Calculated properties

Compound & Case & Functional & Heat of solution of Cr on W's site [eV] & Heat of solution of Cr on W's site at saturation [eV] & Change of volume by one atom of Cr on W's site [Å³] & Binding energy of Cr on W's site with a vacancy [eV] \\
\hline
β-tungsten monoboride & isolated Cr solute atom & r²SCAN & -0.52 & 0.08 & -2.5 & -0.27 \\